Calculated properties

| Crystal | Case | Functional | Remark | log10 of the reverse-reaction rate per second with zero-point vibrational energy correction, 125 °C | log10 of the reverse-reaction rate per second with zero-point vibrational energy correction, 400 °C |
|---|---|---|---|---|---|
| a-HfO2/a-InGaZn4O7 interface with a nearby oxygen vacancy | 5.5 Å into the amorphous HfO2 from interface 2, total charge +2, reaction: H in the O vacancy + H on a nearby anion → the vacancy + H2 | HISS + transition-state theory with a kT/h prefactor | one path at one site in one model; the H2 is bound to the site; more than one step, with one saddle converged; not checked against measurements | 8.5 | 10.5 |
| near-interface oxygen vacancy in a-SiO2/a-InGaZnO4, structural model 2 | 1.2 Å into the amorphous InGaZnO4 from interface 1, total charge 0, reaction: the O vacancy + H2 → 2 H on its cations | r2SCAN + transition-state theory with a kT/h prefactor | one path at one site in one model; the products have a lower arrangement; not checked against measurements | 3.6 | 7.7 |
| normal Si-Si linkage near the interface of Si-lattice-matched strained Si0.75Ge0.25(001) with SiO2 | 1.6 Å into the Si0.75Ge0.25 from interface 1, total charge 0, reaction: Si-Si + HF → Si-F + H-Si | RPBE + transition-state theory with a kT/h prefactor | one path at one site in one model; the products have a lower arrangement; not checked against measurements | -3.0 | 3.7 |
| trivalent silicon defect (neighbors: 2 Ge + 1 O) near the interface of Si-lattice-matched strained Si0.75Ge0.25(001) with a HfO2-on-SiO2 dielectric | 0.4 Å into the Si0.75Ge0.25 from interface 4, the lower (001) face of Si0.75Ge0.25 against SiO2, total charge 0, reaction: Si-F + H2O → Si-OH + HF | HISS + transition-state theory with a kT/h prefactor | one path at one site in one model; not checked against measurements | 8.8 | 10.7 |
| an O vacancy near the interface of SiO2 on Si(001) | 0.0 Å into the Si from interface 1, total charge 0, reaction: Si-Si + H2 → Si-H + H-Si | r2SCAN + transition-state theory with a kT/h prefactor | one path at one site in one model; the products have a lower arrangement; not checked against measurements | -6.0 | 1.9 |
| near-interface Si dangling bond with three Si back-bonds at Si2N2O/Si(001) | 1.0 Å into the Si from interface 2, total charge 0, reaction: Si• + H2 → Si-H + H | HSE06 + transition-state theory with a kT/h prefactor | one path at one site in one model; the released atom ends up bonded, not free; an end point may not be fully relaxed; the path dips below its end; this method missed its lab check | 3.1 | 7.3 |
| three-Ga-backed N dangling-bond trap near Si3N4 on polar-face Al0.25Ga0.75N | 0.9 Å into the Al0.25Ga0.75N from interface 2, the N face, (000-1), of Al0.25Ga0.75N against Si3N4, total charge 0, reaction: N• + H2 → N-H + H | HSE06 + transition-state theory with a kT/h prefactor | one path at one site in one model; the released atom ends up bonded, not free; not checked against measurements | -0.2 | 5.4 |
| dangling bond on an N atom bonded to two Si, near Si3N4/polar-GaN interfaces | 1.8 Å into the amorphous Si3N4 from interface 2, the N face, (000-1), of GaN against Si3N4, total charge 0, reaction: among the atoms of N• + H2, a step that breaks N-H and N-H and forms N-H | LC-ωPBE + transition-state theory with a kT/h prefactor | one path at one site in one model; a more direct path may be much lower; an end point may not be fully relaxed; more than one step, with one saddle converged; the products have a lower arrangement; not checked against measurements | 10.4 | 11.7 |
| trivalent silicon defect bonded to three Si atoms near the interface of HfO2/SiO2 on Si(001) | 0.6 Å into the Si from interface 4, the lower (001) face of Si against SiO2, total charge 0, reaction: Si• + NH3 → Si-NH2 + H | r2SCAN+rVV10 + transition-state theory with a kT/h prefactor | one path at one site in one model; the released atom ends up bonded, not free; the bonds that change differ from those named; the products have a lower arrangement; not checked against measurements | 9.8 | 11.3 |
| a C dangling bond (backed by three Si) near the interface of SiO2 on the polar faces of 4H-SiC (model 3) | 0.8 Å into the 4H-SiC from interface 2, the C face, (000-1), of 4H-SiC against SiO2, total charge 0, reaction: C• + H2 → C-H + H | HSE06 + transition-state theory with a kT/h prefactor | one path at one site in one model; this method missed its lab check | 10.8 | 11.9 |
| near-interface Ga dangling bond with three N back-bonds at Al2O3/Al0.25Ga0.75N(0001) | 0.9 Å into the Al0.25Ga0.75N from interface 1, the Ga face, (0001), of Al0.25Ga0.75N against Al2O3, total charge 0, reaction: Ga• + H2O → Ga-OH + H | r2SCAN + transition-state theory with a kT/h prefactor | one path at one site in one model; the released atom ends up bonded, not free; not checked against measurements | 6.5 | 9.3 |
| a-HfO2/a-InGa3Zn2O8 interface with a nearby oxygen vacancy | 0.2 Å into the amorphous HfO2 from interface 1, total charge 0, reaction: the O vacancy + H2 → 2 H on its cations | HISS + transition-state theory with a kT/h prefactor | one path at one site in one model; may include a change elsewhere in the stack; the products have a lower arrangement; not checked against measurements | -0.8 | 5.0 |